DFT results

| Formula | Case | Functional | Density of states within about 0.2 eV of the Fermi level [states/eV per atom] |
|---|---|---|---|
| NbS2Se2W | 2D form | DFT-PBE | 0.611 |